DFT results

InGa4AlNSb5 [Cm] by PET-OMat-S (machine-learned potential) -> formation enthalpy -0.04 eV/atom